Simulation summary

Formula; System; Theory; Remark; Initial-state In 1s binding-energy shift (relative to its element's mean in the defect-free film) [eV]; Initial-state In 1s binding-energy shift (relative to the same atom without the defect) [eV]
amorphous InGaZnO4; "In atom (bonded to 5 O; to 6 O without the defect; 2.20 Å from the defect) at an O vacancy (charge +2; the missing O was bonded to 1 In, 1 Ga and 1 Zn; nearest metals In at 2.2 Å, Ga at 2.4 Å, Zn at 2.7 Å, Zn at 2.8 Å and In at 3.2 Å)"; DFT-r2SCAN; "not checked against measurements; a learned potential made the glass; without the cell's charged background, about 0.2 eV higher per unit of positive charge; with the core hole its sign may differ"; 0.30; 0.18